DFT results

Calculations on a surface Hf atom (bonded to 3 O and 3 F, and to O of the adsorbate; 2.7 Å below the adsorbate-free surface's top heavy atom) beside intact adsorbed Mo(CO)6 on amorphous HfO2 with 6.7 F per nm² (coverage 0.84 per nm²) with HSE06 ΔSCF on r²SCAN+rVV10 geometries (remark: its lab check passed, but had no case like this; one small patch, and a learned potential made the glass; the surface is metastable, as it has a lower form; its calibration, in a metal, may not carry over; less sure for a transition metal in a compound) yield a Hf 4f7/2 core-level binding energy (CLBE, from the surface's pre-adsorption vacuum level, aligned to one measured peak) of 22.75 eV.
Calculations on the band of the O-H stretch of weakly hydrogen-bonded OH bonded to Si (2 modes per cell) at the reacting site after the step Ta-O-H* + HfCl4 → Ta-O-HfCl3* + HCl (earlier: TaCl5 binds at O-H and loses Cl as HCl, then H2O replaces the grafted group's Cl with OH, releasing HCl (four times)) on α-cristobalite SiO2(101) with a single-silanol density of 4.9 nm⁻² (1.6 nm² surface cell) with r²SCAN+rVV10 (remark: such values missed their lab check in r2SCAN+rVV10; the product may have lower forms) yield a harmonic frequency ω of the band's lowest-frequency mode of 3704 cm-1, a maximum harmonic wavenumber among the band's modes of 3735 cm-1, a harmonic frequency ω seen with the IR field perpendicular to the surface plane of 3730 cm-1 and a harmonic frequency ω as probed by a surface-parallel IR field of 3717 cm-1.